Relaxed structures from a DFT study of interstitial O near the interface of monoclinic HfO2(001) on amorphous SiO2

They can include metastable forms and reference structures, such as a clean host or a free molecule. Learned potentials proposed many of the starting structures, and made any amorphous part.

A periodic cell (Hf100O357Si78, charge -2), relaxed in HSE06:
535
Lattice="11.5873 11.5557 0 -11.3424 11.5557 0 0 0 26.6217" pbc="T T T"
O -0.962 1.853 0.111
O 0.528 4.098 0.062
O 2.841 8.635 0.111
O -3.536 8.849 0.097
O -8.01 11.338 0.096
O 3.443 11.3 0.061
O -0.826 13.408 0.147
O 0.827 15.6 0.089
O 3.02 20.218 0.088
O 1.115 6.747 0.198
O 7.959 9.078 0.155
O -5.219 15.706 0.339
O 6.294 15.694 0.313
O -3.372 18.074 0.334
O 1.371 18.32 0.295
O -1.837 5.318 0.515
O 0.567 9.328 0.522
O 2.945 13.821 0.54
O -8.566 13.865 0.522
O 0.718 20.873 0.51
Hf 5.704 11.31 0.645
O -3.881 11.825 0.636
O 7.562 11.86 0.61
O -1.584 16.584 0.573
Hf -5.77 11.427 0.685
O -6.045 7.025 0.78
Hf 3.431 6.76 1.026
O 5.308 6.992 0.958
Hf -1.483 9.052 0.977
Hf 3.616 18.318 0.972
Hf -1.364 20.542 0.953
Hf 0.788 2.24 1.229
Hf 0.937 13.802 1.238
Hf -3.705 4.485 1.261
Hf -3.607 16.187 1.263
Hf 9.243 12.334 1.395
Hf -2.236 12.422 1.438
Hf 4.856 14.719 1.391
Hf -6.597 14.767 1.413
Hf -9.058 10.103 1.546
Hf 0.103 5.595 1.59
Hf 6.94 7.809 1.557
Hf 2.412 10.108 1.557
Hf 0.226 17.113 1.562
Hf -4.663 7.994 1.661
O 3.544 4.851 1.777
O 5.883 9.655 1.823
O -10.147 11.878 1.782
O 1.326 11.869 1.788
O 8.453 14.247 1.825
O 3.758 16.437 1.773
O -5.617 9.739 1.887
O -3.054 14.274 1.856
O -0.857 7.368 2.003
O -0.726 18.873 2.023
O -1.347 10.719 2.407
O 10.125 10.701 2.419
O -5.882 12.993 2.375
O 5.613 13.015 2.386
O -3.722 6.182 2.461
O 0.885 3.789 2.554
O -8.179 8.365 2.57
O 3.261 8.37 2.589
O 1.037 15.328 2.576
O -0.638 1.749 2.745
O 8.622 8.64 2.733
O -2.861 8.689 2.719
O 3.898 10.962 2.74
O -3.573 17.624 2.749
O 1.688 6.292 2.794
O -7.617 10.962 2.795
O -0.509 13.31 2.762
O 6.443 15.582 2.835
O 1.836 17.82 2.833
O -5.115 15.58 2.861
O -1.154 5.126 3.233
O 3.667 14.391 3.235
O 1.241 9.744 3.275
O -3.203 12.135 3.31
O 8.267 12.11 3.28
O -7.82 14.397 3.269
O -0.947 16.69 3.312
O 1.372 21.291 3.271
O -5.57 7.59 3.497
O 5.953 7.567 3.51
Hf -11.132 11.549 3.647
Hf 2.619 4.609 3.693
Hf -1.981 6.987 3.703
Hf 4.915 9.298 3.667
Hf -6.631 9.351 3.741
Hf 0.338 11.559 3.651
Hf 7.268 13.832 3.676
Hf -4.188 13.892 3.677
Hf 2.749 16.164 3.693
Hf -1.845 18.513 3.74
Hf -7.366 12.606 4.035
Hf 4.111 12.583 4.018
Hf 1.781 7.945 4.131
Hf -2.801 10.319 4.091
Hf 8.68 10.282 4.077
Hf 1.895 19.481 4.123
Hf -0.614 3.351 4.154
Hf -5.148 5.694 4.17
Hf -0.475 14.913 4.174
Hf -5.021 17.245 4.24
O 6.675 10.05 4.444
O -9.409 12.336 4.425
O 2.071 12.335 4.413
O -2.611 3.04 4.516
O 4.299 5.406 4.492
O -4.812 10.044 4.46
O -2.48 14.614 4.54
O 4.449 16.947 4.489
O -0.241 7.569 4.56
O -0.097 19.128 4.587
O -5.48 12.881 5.048
O 5.993 12.869 5.045
O 1.296 3.631 5.111
O -3.251 5.935 5.119
O 10.555 10.549 5.057
O -0.923 10.552 5.051
O 1.442 15.188 5.124
O -7.816 8.246 5.162
O 3.652 8.237 5.157
O -0.319 1.469 5.34
O 4.395 10.701 5.321
O -3.097 17.49 5.25
O 2.042 6.079 5.412
O -2.515 8.387 5.373
O -7.086 10.717 5.356
O -0.177 13.01 5.352
O -4.727 15.335 5.417
O 6.725 15.337 5.393
O 2.193 17.629 5.431
O -2.38 19.947 5.392
O 1.368 8.979 5.92
O -3.18 11.296 5.938
O 8.29 11.298 5.922
O -7.747 13.59 5.925
O 3.73 13.589 5.906
O 1.499 20.53 5.928
O -0.971 4.39 5.959
O -0.826 15.91 6.01
O -5.505 6.596 6.056
O 5.949 6.595 6.104
Hf 1.594 1.736 6.277
Hf -2.985 4.057 6.338
Hf -0.608 8.626 6.328
Hf -5.179 10.973 6.288
Hf 6.29 10.959 6.271
Hf 1.73 13.291 6.276
Hf -0.477 20.178 6.34
Hf 3.918 6.365 6.368
Hf -2.848 15.619 6.373
Hf 4.056 17.914 6.371
Hf -8.353 9.655 6.74
Hf 3.128 9.656 6.717
Hf -1.433 11.974 6.712
Hf 10.026 11.971 6.701
Hf -6.022 14.305 6.718
Hf 5.444 14.303 6.709
Hf 0.77 5.065 6.779
Hf -3.763 7.352 6.784
Hf 0.907 16.619 6.796
Hf -3.627 18.899 6.818
O 2.147 11.441 7.041
O 4.354 4.528 7.141
O -4.749 9.127 7.104
O 6.717 9.124 7.103
O -9.326 11.444 7.051
O 9.096 13.794 7.136
O 4.489 16.086 7.143
O -0.153 6.858 7.234
O -2.365 13.782 7.154
O -0.025 18.409 7.251
O -0.582 10.278 7.648
O 1.649 3.36 7.718
O -5.129 12.608 7.672
O 6.338 12.605 7.66
O 1.783 14.908 7.727
O -0.461 21.838 7.654
O -2.893 5.659 7.773
O -7.459 7.962 7.771
O 4.003 7.965 7.771
O -2.757 17.203 7.842
O -6.673 10.524 7.938
O 4.787 10.524 7.923
O 0.108 1.292 7.951
O 2.447 5.923 8.038
O -2.11 8.196 8.033
O 0.237 12.842 7.957
O -4.315 15.181 8.013
O 7.149 15.183 7.995
O -1.98 19.748 8.046
O 2.582 17.475 8.05
O 2.016 9.301 8.5
O -2.51 11.635 8.53
O 8.956 11.641 8.522
O -7.058 13.988 8.55
O 4.412 13.986 8.542
O 2.136 20.857 8.514
O -0.313 4.708 8.622
O -4.796 7.037 8.684
O 6.676 7.041 8.711
O -0.168 16.267 8.651
Hf -5.791 8.81 8.933
Hf 5.671 8.809 8.928
Hf -10.373 11.113 8.868
Hf 1.1 11.106 8.864
Hf -3.425 13.425 8.905
Hf 8.037 13.427 8.893
Hf 3.323 4.207 8.962
Hf 3.452 15.759 8.967
Hf -1.23 6.514 9.056
Hf -1.102 18.067 9.076
Hf 4.835 12.15 9.274
Hf -6.633 12.154 9.284
Hf 0.162 2.894 9.366
Hf -4.36 5.207 9.426
Hf 2.493 7.56 9.438
Hf -2.081 9.831 9.353
Hf 9.384 9.835 9.353
Hf 0.29 14.444 9.374
Hf 2.621 19.113 9.448
Hf -4.234 16.762 9.454
O -4.068 9.538 9.732
O 7.395 9.548 9.723
O -8.63 11.81 9.671
O 2.837 11.811 9.666
O -1.825 2.438 9.875
O 0.529 7.109 9.918
O -1.698 13.993 9.883
O -6.248 16.449 9.864
O 5.223 16.452 9.86
O 0.662 18.664 9.933
O -0.205 10.131 10.204
O -0.081 21.688 10.208
O 2.019 3.177 10.306
O -4.751 12.397 10.264
O 6.715 12.396 10.253
O 2.151 14.731 10.312
O -2.503 5.383 10.405
O -7.036 7.738 10.394
O 4.422 7.737 10.391
O 0.468 0.992 10.547
O -6.32 10.228 10.516
O 5.142 10.227 10.508
O -3.996 14.846 10.544
O 7.462 14.848 10.53
O -2.377 16.951 10.451
O 2.828 5.598 10.633
O 0.597 12.543 10.551
O 2.961 17.153 10.638
O -1.769 7.914 10.73
O -1.641 19.478 10.73
O 2.11 8.838 11.103
O 8.973 10.948 11.142
O -2.491 10.951 11.142
O -7.02 13.177 11.073
O 4.447 13.173 11.066
O 2.241 20.397 11.11
O -0.212 3.873 11.255
O -0.08 15.413 11.268
O -4.748 6.12 11.515
Hf -9.018 12.762 11.518
Hf 2.452 12.763 11.518
O -4.635 17.669 11.526
Hf -2.246 3.628 11.581
Hf 4.704 5.925 11.617
Hf -4.397 10.456 11.6
Hf 7.066 10.45 11.596
Hf -2.115 15.176 11.597
Hf 4.837 17.483 11.618
Hf 0.117 8.254 11.7
Hf 0.248 19.814 11.704
Hf -0.706 11.533 11.826
Hf 10.757 11.532 11.826
Hf -5.209 13.755 11.796
Hf 6.257 13.752 11.785
Hf -7.608 9.467 11.897
Hf 3.851 9.464 11.888
Hf 1.554 4.588 12.022
Hf 1.688 16.142 12.022
O 3.024 11.139 12.347
Hf -3.053 7.025 12.37
O 7.526 8.745 12.359
O -3.931 8.757 12.375
O -8.433 11.144 12.354
Hf -2.921 18.573 12.358
O -6.335 15.407 12.498
O 5.137 15.411 12.483
O 1.458 6.877 12.57
O 1.594 18.437 12.575
O -0.442 9.838 12.71
O -0.32 21.397 12.716
O 2.537 2.886 12.839
O -1.709 13.197 12.812
O 9.759 13.199 12.802
O 2.669 14.442 12.847
O -4.14 12.225 12.888
O 7.325 12.223 12.878
O -7.452 7.712 13.002
O 4.001 7.713 12.997
O 7.737 14.623 13.039
O -2.11 4.936 13.093
O -6.001 10.499 13.091
O 5.456 10.502 13.086
O -3.73 14.625 13.05
O -1.98 16.481 13.105
O -0.987 7.07 13.178
O -10.653 12.206 13.152
O 0.805 12.205 13.16
O -0.85 18.617 13.152
O 3.284 5.391 13.266
O 3.418 16.946 13.268
Si -7.352 14.649 13.536
Si 4.126 14.663 13.534
Si 2.714 6.881 13.58
O -6.566 13.147 13.601
O 4.907 13.156 13.596
Si 8.368 13.256 13.641
O 0.616 16.336 13.649
Si 2.847 18.437 13.586
O 0.478 4.782 13.653
Si -3.099 13.258 13.653
Si -0.874 5.582 13.934
Si -0.737 17.138 13.921
Si -6.311 11.602 14.233
Si 5.15 11.608 14.225
O -3.431 6.907 14.348
O 1.601 9.818 14.267
O -3.259 18.478 14.345
O 1.729 21.372 14.267
Si -10.644 11.271 14.458
Si 0.808 11.268 14.463
O 4.027 15.073 15.048
O 2.307 7.401 15.06
O -7.541 11.042 15.077
O -0.694 10.993 15.063
O 10.787 11.009 15.068
O 3.91 11.072 15.068
O -7.481 15.043 15.052
O 2.437 18.957 15.067
O -3.159 13.242 15.278
O 8.312 13.233 15.266
O -5.216 11.808 15.391
O 6.248 11.804 15.382
O -1.044 5.395 15.539
Si 1.619 8.793 15.531
O -0.899 16.962 15.521
Si 1.741 20.347 15.533
O -2.494 9.052 15.563
O 8.969 9.092 15.563
O 1.609 11.949 15.721
O -9.833 11.956 15.708
Si -3.282 7.63 15.758
Si -3.12 19.203 15.754
O 0.195 20.187 15.948
O 0.078 8.63 15.956
Si -1.116 9.738 16.008
Si -0.985 21.312 16.011
Si -4.47 12.949 16.237
Si 7.005 12.936 16.229
Si -8.571 11.122 16.297
Si 2.886 11.126 16.295
O -4.735 7.89 16.395
O 6.759 7.861 16.381
O -5.369 14.3 16.439
O 6.119 14.292 16.444
Si -6.768 15.136 16.482
Si 4.726 15.139 16.485
O 4.721 5.165 16.738
O -9.016 9.595 16.68
O 2.456 9.595 16.673
O 4.884 16.715 16.781
O -2.541 6.806 16.971
O -2.337 18.415 16.966
Si -1.269 5.824 17.077
Si -1.089 17.398 17.055
O -1.25 10.286 17.505
O 10.247 10.298 17.512
O -7.837 14.527 17.517
O 3.644 14.523 17.501
O 0.022 6.621 17.632
O 4.535 7.722 17.572
O -7.942 11.881 17.561
O 3.516 11.878 17.563
O 0.243 18.141 17.595
O -6.912 7.709 17.659
Si 6.051 8.302 17.745
O -4.154 12.339 17.699
O 7.324 12.317 17.686
Si -5.403 8.321 17.782
Si 4.111 6.178 17.852
O -5.164 9.905 17.896
O 6.304 9.885 17.871
Si 4.3 17.706 17.929
O 2.52 6.057 17.988
O -1.305 16.184 18.143
O 2.72 17.551 18.115
O -1.462 4.627 18.196
Si -8.282 13.245 18.373
Si 3.192 13.25 18.365
O 1.487 1.695 18.701
Si -4.442 11.092 18.723
Si 7.026 11.067 18.705
O 1.62 13.279 18.693
Si 1.145 6.385 18.755
Si 1.304 17.918 18.783
O 6.585 7.64 19.131
Si -1.406 10.577 19.068
Si 10.062 10.567 19.077
O 4.802 5.688 19.218
O -4.825 7.681 19.168
O 5.071 17.218 19.259
O -3.001 10.699 19.37
O 8.462 10.67 19.358
O -0.595 11.922 19.416
O 10.85 11.92 19.451
Si -0.656 15.912 19.634
Si -0.762 4.358 19.668
O 0.651 5.155 19.679
O 1.318 7.702 19.654
O -7.38 13.283 19.691
O 4.101 13.29 19.679
O 0.754 16.711 19.703
O 1.447 19.252 19.659
Si 0.501 13.02 19.839
Si 0.377 1.451 19.859
O -0.719 9.385 19.927
O -5.511 11.41 19.885
O 5.951 11.394 19.861
O -0.594 20.93 19.933
O -0.452 2.819 20.001
Si -5.342 6.428 20.05
Si 6.035 6.382 19.988
O -0.344 14.376 19.983
O -4.115 16.873 20.142
O -4.101 5.446 20.304
Si 0.723 8.917 20.509
O -9.647 10.11 20.462
O 1.82 10.119 20.452
Si 0.847 20.461 20.52
Si -6.53 12.359 20.696
Si 4.946 12.352 20.677
O -1.641 16.428 20.796
O -1.683 4.867 20.898
O -10.165 12.536 21.205
O 1.303 12.549 21.185
O 5.401 6.807 21.418
Si -3.12 16.593 21.393
Si -3.147 5.02 21.537
O -6.011 6.831 21.475
O 3.802 11.553 21.535
O -5.534 13.307 21.517
O 5.957 13.291 21.497
Si -9.267 11.221 21.595
Si 2.201 11.237 21.578
O -7.666 11.545 21.551
O -6.168 15.774 22.023
O 5.354 15.768 21.994
O 0.541 8.493 22.062
O -3.637 15.203 22.103
O 7.872 15.159 22.139
O 0.671 20.028 22.069
O -3.213 17.909 22.338
Si -5.121 14.594 22.383
Si 6.37 14.566 22.377
Si 5.023 5.742 22.577
Si 5.154 17.271 22.576
O -3.174 6.213 22.654
O -9.731 10.586 23.028
O 1.729 10.613 23.013
O 3.544 5.888 23.15
O 3.666 17.394 23.117
Si 0.741 9.356 23.416
Si 0.88 20.872 23.434
O -5.45 5.87 23.845
O -5.308 17.483 23.808
Si -3.84 18.147 23.841
O -0.688 9.868 23.932
O -5.277 14.042 23.904
O 6.187 14.022 23.894
Si -4.057 6.641 23.966
O -0.54 21.38 23.973
O -4.328 8.204 24.227
O 7.301 8.122 24.325
O 10.285 12.271 24.325
O 1.83 16.205 24.343
O -0.227 3.003 24.427
O 1.718 4.674 24.364
O -1.201 12.305 24.358
O -3.175 10.445 24.491
O 8.311 10.457 24.465
O -0.167 14.63 24.484
Si 3.22 5.196 24.589
O 1.314 8.433 24.604
O -7.809 13.013 24.594
O 3.658 12.987 24.583
Si 3.327 16.715 24.565
O 1.472 19.945 24.61
O -0.74 5.52 24.761
Si -1.651 10.811 24.808
Si 9.833 10.787 24.814
O -2.885 17.267 24.752
Si -6.526 14.008 24.912
Si 4.938 13.979 24.905
O 4.28 15.442 24.908
O -7.184 15.468 24.916
Si 0.341 4.373 25.075
Si 0.468 15.982 25.143
O -0.496 17.215 25.068
Si -0.36 1.628 25.217
Si -0.253 13.237 25.236
O -3.3 6.053 25.269
Si -4.181 9.443 25.285
Si 7.338 9.439 25.287
O 5.956 10.195 25.624
O -5.511 10.224 25.705
O -10.203 12.647 25.678
O 1.259 12.686 25.673
O 3.567 17.746 25.726
Si -1.771 6.238 25.771
O 3.41 6.209 25.765
O -1.33 7.748 26.003
Si 2.898 12.65 25.98
Si -8.566 12.669 25.989
Si -1.878 17.745 25.955
O -1.276 19.27 26.066
Si 1.346 8.232 26.203
Si 1.517 19.775 26.213
O -1.493 10.776 26.417
O 10.004 10.8 26.427
O -6.135 13.385 26.374
O 5.338 13.372 26.366
